Simulation summary

* amorphous InGaZnO_x (In/Ga/Zn molar ratio 1/3/6), Zn atom (bonded to 5 O; to 4 O without the defect; 3.89 Å from the defect) at an O vacancy holding two H (charge 0; as two H on metals; the missing O was bonded to 1 Ga and 3 Zn; nearest metals Ga at 1.6 Å, Zn at 2.1 Å, Zn at 2.2 Å, Zn at 2.7 Å and Zn at 3.4 Å): DFT (r2SCAN) (remark: such values missed their lab check; a learned potential made the glass) ⁶⁷Zn C_Q -10.3 MHz, η$_{Q}$ 0.70